Simulation summary

formula  case  theory  remark  core-level B 1s binding energy (from the vacuum level of the adsorbate-free surface, calibrated to one measured line) [eV]
OH/H-terminated Si(100)-(2×1) (one of each per dimer, all OH on the same side of the dimer row)  B atom (bonded to 3 Cl, and to O of the surface) of intact adsorbed BCl3, at a coverage of 0.85/nm²  HSE06 ΔSCF on r2SCAN+rVV10 geometries  its lab check passed, but had no case like this; at best metastable, as a reacted form is lower  197.55